Simulation summary

crystal & symmetry & system & method & remark & calculated smallest direct gap [eV] & lab value \\
\hline
zinc blende SiGe & - & biaxial ε_∥ = -0.75%, (001) plane & WC & - & 1.711 & - \\
triclinic Mg4Si3GeN8 & P1 & - & PBE0@PBE & - & 6.204 & - \\
CdHgCl4 & P-4m2 & - & PBE+D3(BJ) & - & 1.899 & - \\
Ga2S3 & R-3c & +2.4% biaxial strain in the (0001) plane & HSE06 & doubtful: the step to a band edge, which was taken from another method's bands, may not hold here & 1.233 & unstrained Ga2S3 (Cc): band gap 2.8 eV \\
Cu2InAlO4 & P2/m & +0.75% uniaxial strain along [010] & PBE & - & 1.042 & - \\
rhombohedral Y2O3 & R-3c & - & HSE06 & - & 6.216 & Y2O3 (cubic, Ia-3): band gap 5.6 eV \\
KNaGeAs2 & Ima2 & -1.5% biaxial strain in the (001) plane & r²SCAN+D3(BJ) & - & 0.935 & - \\
chalcopyrite LiGaTe2 & I-42d & - & PBE+D3(BJ) & - & 1.723 & band gap 2.31 eV (chalcopyrite) \\
tetragonal KNbO3 & P4mm & - & HSE06 & - & 3.811 & - \\
Ge2TeSe & - & two-dimensional structure, +2% uniaxial strain along the shortest lattice vector, other dimensions fixed & HSE06@PBE & - & 1.285 & - \\
NaCl-type RbBr & - & biaxial ε_∥ = +3%, (110) plane & GW (G₀W₀@PBE) & - & 6.494 & unstrained RbBr (NaCl structure, Fm-3m): band gap 7.2 eV \\
spinel MnRh2O4 & - & - & PBEsol & - & 0.662 & - \\
trigonal Ti2ZrS6 & P-3m1 & - & LDA (VWN) & doubtful: the gap is so narrow that the bands may be crossed or inverted & 0.310 & - \\
trigonal BeCdNI & P3m1 & at 5 GPa & HSE06 & - & 1.855 & - \\
tetragonal TaNbV2O10 & P4 & - & TPSS & - & 1.976 & - \\
WMoS3Te & P3m1 & -4.5% biaxial strain in the (0001) plane & vdW-DF-cx & - & 0.892 & - \\
orthorhombic FePI & Pmn2_1 & +2% strain along the [010] axis, no transverse cell relaxation & GW (G₀W₀@PBE) & - & 0.748 & - \\
Cd5Se2Te3 & Cm & - & r²SCAN0 & - & 2.134 & - \\
trigonal In2AlN3 & P3m1 & biaxially strained by +2% in the (0001) plane, cell otherwise fixed & HSE06@PBE & - & 1.139 & - \\
monoclinic Na2CO3 & C2/m & - & PBE+D3 & - & 4.151 & - \\
orthorhombic Ba3Ti2SnO9 & Cmmm & - & optB88-vdW & - & 2.411 & - \\
trigonal NaLi2H3 & P-3m1 & uniaxially strained by +1% along [11-20] & GW (G₀W₀@PBE) & - & 5.870 & - \\
zinc-blende ZnS & F-43m & -1.6% uniaxial strain along [001] & GW (G₀W₀@PBE) & - & 3.095 & unstrained ZnS (zincblende, F-43m): band gap 3.66 eV (300 K) \\
tetragonal NbAsO5 & P4/nmm & - & RPBE & - & 3.047 & - \\